Simulation summary

* RhAl (rhodium aluminide) (Pm-3m), Pd diffusing by the vacancy mechanism, substituting for Rh, as a complex with a vacant Rh site: optB86b-vdW on r²SCAN geometries (remark: not checked against measurements) solute-vacancy binding energy (positive if they attract) 0.14 eV
* PtAl2 (platinum dialuminide) (Fm-3m), Li diffusing by the vacancy mechanism, substituting for Al, as a complex with a vacant Al site: DFT (r2SCAN) (remark: not checked against measurements) solute-vacancy binding energy (positive if they attract) 0.00 eV
* NbB2 (niobium diboride) (P6/mmm), Zr diffusing by the vacancy mechanism, substituting for Nb, as a complex with a vacant Nb site: PBEsol on r²SCAN geometries (remark: not checked against measurements) solute-vacancy binding energy (positive if they attract) 0.02 eV
* ZrN (zirconium nitride) (Fm-3m), Cd diffusing by the vacancy mechanism, substituting for Zr, as a complex with a vacant Zr site: RPBE on r²SCAN geometries (remark: not checked against measurements) solute-vacancy binding energy (positive if they attract) 0.04 eV